{"compound": "gaseous CH2FI", "system": "name: fluoroiodomethane", "method": "ωB97X-D3(BJ)", "q_Hirshfeld(C) [e]": 0.00, "per-atom H Hirshfeld charge [e]": 0.06, "q_Hirshfeld(F) [e]": -0.10, "q_Hirshfeld(I) [e]": -0.02}
{"compound": "gaseous CF2ClBr⁻", "system": "doublet, anion of: bromochlorodifluoromethane", "method": "ωB97X-D3(BJ)", "q_Hirshfeld(C) [e]": 0.03, "per-atom F Hirshfeld charge [e]": -0.12, "q_Hirshfeld(Cl) [e]": -0.17, "q_Hirshfeld(Br) [e]": -0.63, "Hirshfeld ρs(C)": 0.47, "Hirshfeld spin population per F atom": 0.05}
{"compound": "gaseous CHI3", "system": "name: triiodomethane", "method": "ωB97X-D3(BJ)", "q_Hirshfeld(C) [e]": -0.13, "q_Hirshfeld(H) [e]": 0.06, "per-atom I Hirshfeld charge [e]": 0.02}